Calculated properties

pristine Si(100) in the p(2×2) asymmetric-dimer structure, one impact of a neutral 25 eV N atom, incident along the normal, on a line that passes 1.79 Å from Si at the top and 0.84 Å from Si 1.4 Å below the top, slab at 0 K, depths below the host's highest atom, negative above it / r2SCAN molecular dynamics (remark: one trajectory, not a mean) / kinetic energy carried by the projectile 20.1 fs into the trajectory: 15.90 eV / kinetic energy carried by the projectile 20.7 fs into the trajectory: 14.70 eV / kinetic energy carried by the projectile 37.9 fs into the trajectory: 12.88 eV / kinetic energy carried by the projectile 80 fs into the trajectory: 1.93 eV / kinetic energy carried by the projectile 183.1 fs into the trajectory: 0.33 eV / kinetic energy carried by the projectile 318.1 fs into the trajectory: 0.18 eV
vapor-phase conversion of Mo(C₆H₆)(CO)₂ into MoH(C₆H₆)Cl(CO)₂ via HCl oxidative addition / ωB97X-D3(BJ) (remark: the path may end in a higher isomer of the product) / Hirshfeld charge on Mo in the product: 0.31 e
inward diffusion of O at the Si/Ti-terminated C54-TiSi₂(131) surface, axes a < b < c, the most weakly bound atom of an adsorbed layer of 5.4 O atoms/nm² (4 per cell), with the others left on the surface, from its most stable site up to 2.15 Å deep to that 2.15 to 4.3 Å deep / BEEF-vdW on rescaled rev-vdW-DF2 geometries (remark: not checked against measurements; metastable, as a structure with another adatom moved lies lower) / effective barrier for the overall process, ZPE not included: 1.00 eV
wurtzite gallium mononitride in P6₃mc, No. 186, Ca_Ga–Mg_Ga pair, charge -1, spin 1/2, about Cs symmetry / PBEsol on HSE06 geometries / integrated spin density summed over all Ca sites: 0.04 electrons / integrated spin density summed over all Ga sites: 0.00 electrons / integrated spin density summed over all Mg sites: 0.00 electrons / integrated spin density summed over all N sites: 0.96 electrons
the reaction HCHO* → HCO* + H* on Si/Ti-terminated Ti5Si3(0001) / RPBE//rev-vdW-DF2 (remark: not checked against measurements; the program warned about an electronic state) / ΔEr (each adsorbed species calculated separately): -0.95 eV
α-cristobalite SiO₂(101) slab bearing 4.9 single silanols (≡Si-OH) per square nanometer of surface, band of the Si-O stretch of O bonded to Hf and Si (mixed with the Hf-O stretch of O bonded to Hf and Si; one mode per cell) at the reacting site after the step O-Hf(NEtMe)(OH)2* + H2O → O-Hf(OH)3* + HNEtMe (earlier: Hf(NEtMe)4 binds at O-H and loses NEtMe as HNEtMe, then H2O replaces the grafted group's NEtMe with OH, releasing HNEtMe (twice)), 1.6 nm² cell / r2SCAN+rVV10 (remark: such values missed their lab check in r2SCAN+rVV10; the product may have lower forms) / harmonic frequency: 1050 cm⁻¹ / harmonic band position after H → D exchange: 1046 cm⁻¹
elementary step HI_ad → H_ad + I_ad on the Mo(110) surface in the presence of 4.5 coadsorbed N(CH₃)₂ per nm², 1.12 nm² cell / RPBE//rev-vdW-DF2 (remark: the layer rearranges into a higher form than its reference, and a lower one may exist; any barrier to entering the layer is left out; the saddle is mainly another motion than the bond's breaking) / apparent activation energy relative to the gas-phase reactant: 0.86 eV
W(110) (clean surface), C atom (in CO; bonded to O, and to 4 W of the surface) of the adsorbed product of the step Co(C5H5)(CO)* → Co(C5H5)* + CO* (earlier: CoCp(CO)2 dissociates at its bond to CO), coverage 0.88 per nm² / PBEsol ΔSCF on r2SCAN+rVV10 geometries (remark: not checked against measurements; the product may have lower forms) / C 1s CLS (ref. C bonded to O and Co in gaseous Co(C5H5)(CO)2, work function of the adsorbate-free surface added): -3.01 eV
amorphous InGaO_x (In/Ga = 1/5), Ga atom (bonded to 4 O; 3.29 Å from the defect) at an O vacancy holding one H (charge -1; as H on metal; the missing O was bonded to 1 In and 2 Ga; nearest metals Ga at 1.4 Å, Ga at 1.6 Å, In at 2.4 Å, Ga at 2.8 Å and Ga at 3.4 Å) / LAK on r2SCAN geometries (remark: such values missed their lab check; a learned potential made the glass; metals trap two of the electrons, and in HSE06 such forms are almost never as stable as charge +1) / nuclear quadrupole coupling constant C_Q of ⁷¹Ga: -24.2 MHz
zinc-blende gallium monoarsenide in F-43m, No. 216, Ga_As–S_As pair, charge +1, spin 1, about Cs symmetry, nucleus: Ga with 3 As at 2.43 to 2.47 Å and 1 Ga at 2.52 Å, 2.52 Å from the atom with the most spin, mean of 2 alike / HSE (remark: the ground state is unsure; the isotropic part lacks core polarization) / isotropic hf interaction constant a of ⁶⁹Ga: 134 MHz / axial hyperfine coupling constant b of ⁶⁹Ga (with A∥ = a + 2b): 30.4 MHz
zirconium trialuminide in I4/mmm, No. 139, freestanding NW (wire axis ∥ [100], D = 1.15 nm), D023 structure, 24 atoms per repeat, as Al18Zr6 / RPBE on rescaled r2SCAN geometries (remark: functionals differ widely on its moments) / max. site magnetic moment: 0.08 μ_B / minimum local magnetic moment (negative if antiparallel to the largest): 0.00 μ_B / Σμ_i over all atoms in the 24-atom cell: 0.26 μ_B
amorphous InGaZnO₄ with 6.9 OH groups/nm², O atom (in a molecule with no bond to the surface; bonded to C; one of 6 alike) of intact adsorbed W(CO)6, coverage 0.86 per nm² / PBEsol ΔSCF on r2SCAN+rVV10 geometries (remark: its lab check passed, but had no case like this; one small patch, and a learned potential made the glass; the surface is metastable, as it has a lower form) / O 1s BE (vs. E_vac of the adsorbate-free surface, one-point calibration to experiment): 538.58 eV / O 1s chemical shift referenced to the substrate's own O 1s line: 3.94 eV
the aqueous cleavage of the Si-O bond of Si(CH3)(OH)2-OSiH3 (a cluster model of a low-k organosilicate) by water, no further explicit waters, etchant at 1 mol/L, associative path / DLPNO-CCSD(T)/CBS//B3LYP-D4 plus ωB97M-V/SMD solvation (remark: this method missed its lab check) / Gibbs free energy of activation ΔG‡ at 25 °C for the greatest climb from the reactants or any previously reached minimum: 159.6 kJ mol⁻¹ / log10(k_Eyring/s⁻¹) per bond at 25 °C in pure water: -15.2
the reaction CH3CHCC* → CH3CCC* + H* on Co/Si-terminated CoSi2(110) / r2SCAN+rVV10//rev-vdW-DF2 (remark: the same calculation in rev-vdW-DF2 missed its lab check) / forward activation barrier from the adsorbed reactant: 0.61 eV
fluorinated monoclinic HfO2(001), with 7.6 bridging F per nm², Br atom (bonded to Hf of the surface) of reacted HBr (split into Br (on Hf) and H (on O)), coverage 0.95 per nm² / r2SCAN ΔSCF on r2SCAN+rVV10 geometries (remark: not checked against measurements; one of several forms of this termination; the surface is metastable, as it has a lower form; other products may be lower) / EB(Br 3d5/2) − EB(Br 3d5/2, Br bonded to H in HBr gas): -3.46 eV / Br 3d5/2 CLS in the initial-state approximation, relative to Br bonded to H in isolated HBr molecules: -1.24 eV / electronic relaxation part of the bromine 3d5/2 XPS shift, referenced to Br attached to H in HBr vapour: -2.22 eV
carbon diffusion along the Σ5 (210)[001] symmetric tilt grain boundary in fcc copper / r²SCAN (remark: this method missed its lab check) / relative energy of substitutional C, referenced to the most stable C state there: 0.34 eV / energy penalty for interstitial occupancy by C relative to its most stable state there: 0.00 eV
dissociation of adsorbed AlClF into AlF* and Cl* on Al-terminated Ni₂Al₃(10-11) / harmonic transition-state theory on rev-vdW-DF2 (remark: this method missed its lab check on barriers) / log10 of the forward rate constant in s⁻¹ at 200 °C: 10.1 / log10 of the forward rate constant in s⁻¹ at 300 °C: 10.6 / log10 of the forward rate constant in s⁻¹ at 400 °C: 10.9 / log10(k_rev/s⁻¹) at 300 °C, per site at unit coverages: 6.6
zinc-blende SiGe in F-43m, Ga on Si's site next to a vacancy of Si, an ordered alloy, charge 0, spin 1/2, about C1 symmetry, nucleus: Si with 4 Ge at 2.39 to 2.43 Å, 5.95 Å from the atom with the most spin / HSE / spin-up minus spin-down electron count in the atom's Voronoi cell: 0.038 electrons / s-orbital spin population in the atom's PAW sphere: 0.003 electrons / net p-electron spin within the atom's projector augmented-wave sphere: 0.016 electrons
zinc-blende ZnSe in F-43m, No. 216, C_Se center, charge -2, no free-carrier scattering, 1e20 defects/cm³ / PBEsol (partly with r2SCAN force constants) + T-matrix and Boltzmann transport (remark: the same calculation in r2SCAN missed its lab check on dopants that give free carriers; the defect's scattering is probably a little low) / mean defect-induced phonon scattering rate at 0.5 THz: 0.050 ns⁻¹ / mean defect-induced phonon scattering rate at 1 THz: 0.86 ns⁻¹ / mean defect-induced phonon scattering rate at 1.5 THz: 8.3 ns⁻¹ / mean defect-induced phonon scattering rate at 2 THz: 64 ns⁻¹ / mean defect-induced phonon scattering rate at 3 THz: 140 ns⁻¹
thermal ALD of RuAl on Al/Ru-terminated RuAl(110) from Ru(acac)2(CO)2, then AlH(CH3)2, doses: 10 Pa for 2 s then 100 Pa for 10 s, with 5 s purges, acac: acetylacetonate / a mean-field microkinetic model on rev-vdW-DF2 (worse than guessing on published processes) (remark: this model missed its lab check; the model has no sink for the precursor's carbon, so any that stays limits growth; no growth of RuAl, with solid C favoured; that may be false, as this functional puts deposition too far uphill; the co-reactant alone keeps depositing its own metal) / net growth per cycle of aluminum at a deposition temperature of 100 °C: 0.42 atoms/nm² / net growth per cycle of ruthenium at a deposition temperature of 100 °C: 0.00 atoms/nm² / net growth per cycle of aluminum at a deposition temperature of 300 °C: 0.85 atoms/nm² / net growth per cycle of ruthenium at a deposition temperature of 300 °C: 0.00 atoms/nm²
polar orthorhombic (Pca21) ZrO2 with Be on 3.12% of the cation sites and compensating vacancies on 1.56% of the O sites, clamped to the polar phase's (001) plane at 0% biaxial strain, in its own lowest orientation, one quasi-random Zr31BeO63 cell / LDA (remark: not checked against measurements) / energy referenced to the polar Pca21 film: 0.1 meV per formula unit
hydroxylated wurtzite ZnO(0001), with 5.6 bridging OH per nm², surface O atom (bonded to H and Zn, and to Hf of the adsorbate; donating an H bond to O; 0.6 Å above the adsorbate-free surface's top heavy atom) beside the adsorbed product of the step O-H* + Hf(NMe2)4 → O-Hf(NMe2)3* + HNMe2, coverage 0.92 per nm² / r2SCAN ΔSCF on r2SCAN+rVV10 geometries (remark: its lab check passed, but had no case like this; the slab has an unscreened polarization field; the slab's own field lowers the top's lines by roughly 0.2 eV against the substrate's; the product may have lower forms) / O 1s BE (vs. E_vac of the adsorbate-free surface, one-point calibration to experiment): 534.35 eV / O 1s chemical shift referenced to the substrate's own O 1s line: 1.08 eV / O 1s CLS in the initial-state approximation, relative to the substrate peak: 0.09 eV
solid C15H39N4SbSi3 (SMILES C[Si](C)(C)[N]1CCN2CC[N]([Si](C)(C)C)[Sb]1[N]([Si](C)(C)C)CC2), molecular crystal, space group R-3, 2 formula units per primitive cell / rev-vdW-DF2 (remark: this method missed its lab check on differences between like compounds; melting and decomposition are ignored; this functional's sublimation energies depend on the pseudopotentials) / log10 of the vapor pressure in Pa at 25 °C: -4.9 / log10 of the vapor pressure in Pa at 100 °C: -0.3 / log10 of the vapor pressure in Pa at 150 °C: 1.9 / log10 of the vapor pressure in Pa at 200 °C: 3.6 / temperature at which the vapour pressure of the solid reaches 1 Torr: 429 K
amorphous In-Ga oxide (In:Ga = 2:1), O atom (bonded to 3 In and 1 Ga; 3.35 Å from the defect) at an O vacancy (charge 0; the missing O was bonded to 3 In; nearest metals In at 1.6 Å, In at 1.9 Å, In at 2.3 Å, In at 3.3 Å and In at 3.5 Å) / LAK on r2SCAN geometries (remark: such values missed their lab check; a learned potential made the glass) / ¹⁷O quadrupolar coupling constant C_Q: -3.95 MHz